Simulation summary

Crystal & Symmetry & Case & Theory & Remark & Result \\
\hline
NiCaSi₂ & P6₃/mmc & - & HSE06 hybrid DFT & - & DOS within ~0.2 eV of E_F 0.246 states/eV per atom \\
Sr2RhFeSi2 & P-4m2 & - & AM05 & - & DOS within ~0.2 eV of E_F 0.729 states/eV per atom \\
Ti3Ta2NbGe4 & Amm2 & -1% biaxial strain in the (001) plane & DFT (PBEsol) & - & DOS within ~0.2 eV of E_F 0.344 states/eV per atom; strain energy E_s 3.495 meV/atom; ⟨σ_∥⟩ (tension positive) -3.308 GPa \\
MnPt5Sb & P4/mmm & on the lattice of MnCu5Sb & DFT (PBEsol) & - & DOS within ~0.2 eV of E_F 0.585 states/eV per atom; spin polarization near E_F 2.94 %; largest atomic spin magnetic moment 3.388 μ_B; orbital moment m_orb of the most strongly magnetic element 0.057 μ_B \\
InAgGd & P6̄2m & on the lattice of GdCuIn & r2SCAN meta-GGA & - & DOS within ~0.2 eV of E_F 0.423 states/eV per atom; spin polarization near E_F -1.55 %; largest atomic spin magnetic moment 6.874 μ_B \\
PdCo₃Mn₄ & P4/mmm & - & r2SCAN meta-GGA & - & DOS within ~0.2 eV of E_F 0.664 states/eV per atom; spin polarization near E_F 72.73 %; Hill-averaged shear modulus G_H 94.84 GPa; VRH-averaged elastic modulus E 241.7 GPa; elastic tensor component C11 281.3 GPa; elastic tensor component C12 129.0 GPa \\
C40 vanadium disilicide & P6₂22 & -0.5% biaxial strain in the (11-20) plane & DFT-LDA & - & DOS within ~0.2 eV of E_F 0.578 states/eV per atom \\
GaZnMg₄ & P4/mmm & -1.5% uniaxial strain along [100] & r2SCAN meta-GGA & - & DOS within ~0.2 eV of E_F 0.343 states/eV per atom; strain energy E_s 0.974 meV/atom; uniaxial stress (tension positive) -0.573 GPa \\
RuCo2GeSi2 & Amm2 & +2% uniaxial strain along [001], other dimensions held & DFT (PBEsol) & doubtful: the average over energy may be far from the value at the Fermi level itself, and can even change the other way & DOS within ~0.2 eV of E_F 0.588 states/eV per atom \\
Ga₅As₂Sb₃ & R3m & - & r2SCAN+D3(BJ) & - & DOS within ~0.2 eV of E_F 0.023 states/eV per atom \\
Al₂Fe₇ & P3̄m1 & - & BEEF-vdW & - & DOS within ~0.2 eV of E_F 0.786 states/eV per atom; spin polarization near E_F -25.43 %; largest atomic spin magnetic moment 2.325 μ_B \\
Ir₄B & R3̄m & on the lattice of Pt4B & HSE06 hybrid DFT & - & DOS within ~0.2 eV of E_F 0.455 states/eV per atom \\